Simulation summary

Within HSE, LuBiO4 [I41/a] is found to have a calculated bandgap energy of 2.25 eV.